DFT results

Formula; Space group; Case; Method; Result
(22-1)-oriented monoclinic Bi5InCd2 surface; Cm, no. 8; -; RPBE; surface formation energy 0.17 J m⁻²
orthorhombic SnMg2GeN4; Pmn2_1, no. 31; palladium in an interstitial position (Pd_i); r²SCAN, against HSE06's band edges; "defect donor level below the conduction band edge 1.10 eV; deepest defect transition level, from the nearer of the VBM and CBM 1.10 eV"
In5Ge; Cmmm; (100) surface; r²SCAN; surface formation energy 0.41 J m⁻²
monoclinic NbNpBa2O6; C2/m, no. 12; neutral oxygen monovacancy (V_O); r²SCAN; vacancy-induced Δμ_tot 0.00 μB
tetragonal ZnCdGe2P4; I-4, no. 82; -; r²SCAN; computed band-gap energy 1.35 eV
cubic NbCo3Li2O8; P4_332, no. 212; -; r²SCAN+rVV10; "density 5.16 g/cm^3; formation energy with respect to competing phases 46 meV per atom; cohesive energy 5.39 eV/atom"
trigonal Cd2HgTe3; P3m1, no. 156; elements: metals; r²SCAN; lowest antisite pair formation energy 0.02 eV
(110)-oriented antifluorite Mg2Ge surface; Fm-3m, no. 225; -; the study of adsorption in HSE06+D4 (starting from r²SCAN+rVV10's structures); "adsorption energy ΔE_O calculated with HSE06+D4 -0.41 eV; adsorption energy ΔE_S calculated with HSE06+D4 -1.26 eV; oxygen adsorption energy minus sulfur adsorption energy using HSE06 with the D4 dispersion correction 0.848 eV"